Experiment gives Sb2S3 (amorphous, orange) a formation enthalpy of -36 kcal/mol (298 K). diantimony trisulfide (C2/m) was studied in MACE-MPA-0 (machine-learned potential) (remark: doubtful: it includes the strain energy of another functional's geometry), where its energy of formation equals -0.2 eV/atom.
As measured, InN (P63mc) has a = 3.533, c = 5.693 Å (300 K) and a density of 6810 kg/m³ (wurtzite, 300 K). wurtzite indium mononitride (P63mc) was studied in DFT-PBE, where its lattice constant a equals 3.573 Å, its lattice constant c equals 5.777 Å, its density equals 6.699 g/cm³, its mean distance to the nearest neighbour equals 2.179 Å and its mean distance from In to its 4 nearest neighbours equals 2.181 Å.
A Cl-on-O substitution (Cl_O) in sinoite (disilicon dinitride oxide) (1-in-6 replacement) was studied in DFT-PBE (remark: doubtful: it includes the strain energy of another functional's geometry), where its substitution energy equals 6.2 eV.
A neutral native Sn interstitial (Sn_i) in SnPtSe4 (P-3m1) (24-atom supercell, elemental reference states) was studied in MACE-MPA-0 (machine-learned potential) (remark: doubtful: it includes the strain energy of another functional's geometry), where its defect formation energy equals 1.4 eV.
A (100) slab of FeB-type titanium monosilicide (Pnma) (thickness t = 12.9 Å) was studied in PW91, where its density of states within about 0.2 eV of the Fermi level equals 0.505 states/eV per atom.
Experiment gives SrHfO3 (monoclinic) a formation enthalpy of -1827 kJ/mol. Within DFT-PBE, tetragonal SrHfO3 (I4/mcm) (remark: doubtful: it includes the strain energy of another functional's geometry) is found to have an energy of formation of -3.4 eV/atom.
Within DFT-PBEsol, 211 MAX phase Zr2AlC is found to have a density of states within about 0.4 eV of the Fermi level of 0.406 states/eV per atom.
K2ZnTe2 (Ibam) was studied in DFT-PBE, where its energy of formation equals -0.9 eV/atom.
Within DFT-r2SCAN, a neutral Sb vacancy (V_Sb) (site 1 of 5) in InGa4Sb5 (Cm) (30-atom supercell, elemental reference states) (remark: doubtful: it includes the strain energy of another functional's geometry) is found to have a defect formation energy of 3.1 eV.
ThAsTe (P4/nmm) was studied in SevenNet-l3i5 (machine-learned potential), where its elastic constant C44 equals 26.99 GPa, its Poisson's ratio (Hill average) equals 0.343, its longitudinal speed of sound in a polycrystal equals 3.364 km/s, its transverse speed of sound in a polycrystal equals 1.645 km/s and its elastic Debye temperature equals 182.0 K.
BAl2InSb2As2 (Amm2) was studied in PET-OMAD-S (machine-learned potential), where its volume equals 24 Å³/atom.
Within DFT-PBEsol, a (110) slab of tantalum monophosphide (I41md) (thickness t = 7.1 Å) is found to have a work function of 4.2 eV.
Within PBE0@PBE, a (110) slab of Na2LiGaAs2 (Cmce) (thickness t = 9.2 Å) is found to have a calculated band gap of 2.0 eV.
Within PET-OMat-S (machine-learned potential), As substituting for S (next to 3 Be and 1 Zn) in BeZnS2 (P3m1) (under -3% of biaxial strain in the (0001) plane, 1 in 18) is found to have a substitution energy of 2.5 eV.
Within DFT-PBE, Co3NiSi8 (I4/mmm) is found to have a lattice constant a of 5.367 Å and a lattice constant c of 10.75 Å.
A (110) slab of IrMn (P4/mmm) (thickness t = 9.2 Å) was studied in DFT (LDA) (remark: doubtful), where its density of states within about 0.2 eV of the Fermi level equals 1.160 states/eV per atom, its spin polarisation near the Fermi level equals -1.27 % and its largest spin moment on one atom equals 3.181 μB.